formula & symmetry & method & linear dichroism of the N K edge [Mb] & depth of the N K edge's first peak under the conduction band by the Bethe-Salpeter equation [eV] \\
\hline
RbZn$_2$N$_2$O$_2$F$_7$ & #12 & BSE on r2SCAN & 25.72 & 6.6 \\
(NF$_3$)(CF$_4$) & #7 & BSE on r2SCAN & 14.24 & 10 \\
nitrogen(III) fluoride & #62 & BSE on r2SCAN & 20.01 & 9.8 \\
SiNF$_7$ & #160 & BSE on r2SCAN & 13.92 & 9.3 \\
GaO(NO$_3$) & #29 & BSE on r2SCAN & 18.01 & 5.8 \\